{"formula": "cubic zinc monosulfide", "sg": "Pm-3m, #221", "experiment": "ZnS (phase not stated): band gap 3.66 eV (300 K)", "xc": "hybrid DFT (HSE06)", "theoretical band gap [eV]": 0.00}
{"formula": "trigonal zinc antimonate", "sg": "P-31m, #162", "xc": "PET-OMat-S (machine-learned potential)", "lowest optical phonon at the zone centre (negative if imaginary) [cm⁻¹]": 113.1}
{"formula": "hexagonal V-Cr-Pt compound VCrPt6", "sg": "P-6m2, #187", "xc": "MACE-MPA-0 (machine-learned potential)", "bulk modulus [GPa]": 233}
{"formula": "orthorhombic cesium gold arsenide (Cs2AuAs)", "sg": "Cmcm, #63", "xc": "PET-OMat-S (machine-learned potential)", "formation energy [eV per atom]": -0.52}